DFT results

| Formula | Space group | experimental value | Functional | Remark | Result |
|---|---|---|---|---|---|
| Pt1 Sb1 Si1 | Pbca, #61 | - | r2SCAN | may be too low, without LO-TO splitting | highest phonon frequency 435 cm-1 |
| AgRhF6 | P21/c | - | r2SCAN | may be too low, without LO-TO splitting | highest phonon frequency 634 cm-1 |
| Mg4P6N12S | I-43m | - | r2SCAN | - | highest phonon frequency 1186 cm-1; highest longitudinal phonon frequency at gamma 1176 cm-1; mean phonon frequency 569 cm-1; Debye temperature of the mean phonon frequency 1092 K; widest phonon gap 49 cm-1; zero point energy 105.9 meV/atom |
| Cs1 Na1 Se1 | P4/nmm, #129 | - | r²SCAN+rVV10 | - | highest phonon frequency 215 cm-1; highest longitudinal phonon frequency at gamma 215 cm-1; mean phonon frequency 107 cm-1; Debye temperature of the mean phonon frequency 205 K; widest phonon gap 11 cm-1; zero point energy 19.9 meV/atom |
| Ca3 La1 O6 Rh1 | R$\bar{3}$c, #167 | - | r2SCAN | - | highest phonon frequency 599 cm-1; highest longitudinal phonon frequency at gamma 599 cm-1; mean phonon frequency 291 cm-1; Debye temperature of the mean phonon frequency 559 K; widest phonon gap 0 cm-1; zero point energy 54.2 meV/atom |
| AgPtIrO6 | P-31c | - | r2SCAN | may be too low, without LO-TO splitting | highest phonon frequency 642 cm-1 |
| Cd5TeS4 | R3m | - | r²SCAN+rVV10 | may be too low, without LO-TO splitting | highest phonon frequency 298 cm-1 |
| Cr2 O8 Sr3 Y1 | P1, #1 | - | r²SCAN+U | - | highest phonon frequency 762 cm-1; highest longitudinal phonon frequency at gamma 744 cm-1; mean phonon frequency 316 cm-1; Debye temperature of the mean phonon frequency 607 K; widest phonon gap 0 cm-1; zero point energy 58.8 meV/atom |
| IrO(PO4) | C2/c | - | r2SCAN | may be too low, without LO-TO splitting | highest phonon frequency 1052 cm-1 |
| Ho1 S3 Sc1 | Pnma, #62 | - | r2SCAN | - | highest phonon frequency 404 cm-1; highest longitudinal phonon frequency at gamma 404 cm-1; mean phonon frequency 205 cm-1; Debye temperature of the mean phonon frequency 393 K; widest phonon gap 0 cm-1; zero point energy 38.1 meV/atom |
| C2 Ru1 U2 | I4/mmm, #139 | - | r2SCAN | - | highest phonon frequency 581 cm-1; mean phonon frequency 248 cm-1; Debye temperature of the mean phonon frequency 476 K; widest phonon gap 177 cm-1; zero point energy 46.1 meV/atom; isochoric specific heat at 298 K 0.178 J/(g K) |
| BaNiN3 | C2/m | - | r2SCAN | - | highest phonon frequency 2004 cm-1; mean phonon frequency 390 cm-1; Debye temperature of the mean phonon frequency 748 K; widest phonon gap 1198 cm-1; zero point energy 72.5 meV/atom; isochoric specific heat at 298 K 0.405 J/(g K) |
| Au2 Ca1 O4 | I4$_1$/a, #88 | - | r2SCAN | - | highest phonon frequency 675 cm-1; highest longitudinal phonon frequency at gamma 675 cm-1; mean phonon frequency 337 cm-1; Debye temperature of the mean phonon frequency 647 K; widest phonon gap 72 cm-1; zero point energy 62.7 meV/atom |
| K1 O2 Rb1 Tl2 | Cm, #8 | - | r2SCAN | - | highest phonon frequency 441 cm-1; highest longitudinal phonon frequency at gamma 441 cm-1; mean phonon frequency 152 cm-1; Debye temperature of the mean phonon frequency 292 K; widest phonon gap 62 cm-1; zero point energy 28.3 meV/atom |
| UB$_2$O$_6$ (uranyl metaborate) | C2/c, #15 | - | r²SCAN+rVV10 | - | highest phonon frequency 1574 cm-1; highest longitudinal phonon frequency at gamma 1574 cm-1; mean phonon frequency 553 cm-1; Debye temperature of the mean phonon frequency 1062 K; widest phonon gap 137 cm-1; zero point energy 102.9 meV/atom |
| B2 H12 Li2 N2 | P2$_1$2$_1$2$_1$, #19 | - | r²SCAN+rVV10 | - | highest phonon frequency 3475 cm-1; highest longitudinal phonon frequency at gamma 3475 cm-1; mean phonon frequency 1145 cm-1; Debye temperature of the mean phonon frequency 2196 K; widest phonon gap 917 cm-1; zero point energy 212.9 meV/atom |
| beta-potassium chromate | - | - | r2SCAN | - | highest phonon frequency 991 cm-1; highest longitudinal phonon frequency at gamma 991 cm-1 |
| MnTiO$_3$ (manganese titanate) | Cmcm, #63 | - | r²SCAN+U | - | highest phonon frequency 997 cm-1; highest longitudinal phonon frequency at gamma 996 cm-1; mean phonon frequency 362 cm-1; Debye temperature of the mean phonon frequency 694 K; widest phonon gap 196 cm-1; zero point energy 67.3 meV/atom |
| Sc3RhO6 | R-3 | - | r2SCAN | - | highest phonon frequency 709 cm-1; highest longitudinal phonon frequency at gamma 709 cm-1; mean phonon frequency 380 cm-1; Debye temperature of the mean phonon frequency 728 K; widest phonon gap 0 cm-1; zero point energy 70.6 meV/atom |
| K2LiTiAs2 | Ibam | - | r²SCAN+rVV10 | - | highest phonon frequency 361 cm-1; highest longitudinal phonon frequency at gamma 361 cm-1; mean phonon frequency 172 cm-1; Debye temperature of the mean phonon frequency 329 K; widest phonon gap 12 cm-1; zero point energy 31.9 meV/atom |
| CuCo2(PO4)2 | P-1 | - | r²SCAN+U | - | highest phonon frequency 1163 cm-1; highest longitudinal phonon frequency at gamma 1149 cm-1; mean phonon frequency 467 cm-1; Debye temperature of the mean phonon frequency 896 K; widest phonon gap 277 cm-1; zero point energy 86.8 meV/atom |
| B3 Li5 Na4 O9 | C2/c, #15 | - | r2SCAN | - | highest phonon frequency 1368 cm-1; highest longitudinal phonon frequency at gamma 1368 cm-1; mean phonon frequency 469 cm-1; Debye temperature of the mean phonon frequency 899 K; widest phonon gap 229 cm-1; zero point energy 87.1 meV/atom |
| K$_2$Pb(OH)$_6$ (potassium hexahydroxoplumbate(IV)) | R$\bar{3}$, #148 | - | r2SCAN | - | highest phonon frequency 3522 cm-1; highest longitudinal phonon frequency at gamma 3521 cm-1; mean phonon frequency 835 cm-1; Debye temperature of the mean phonon frequency 1602 K; widest phonon gap 2307 cm-1; zero point energy 155.3 meV/atom |
| α-iron orthosilicate | - | Debye temperature = 700 K (olivine, calorimetric, approximate value) | r²SCAN+U | - | highest phonon frequency 1009 cm-1; highest longitudinal phonon frequency at gamma 1009 cm-1; mean phonon frequency 409 cm-1; Debye temperature of the mean phonon frequency 785 K; widest phonon gap 232 cm-1; zero point energy 76.1 meV/atom |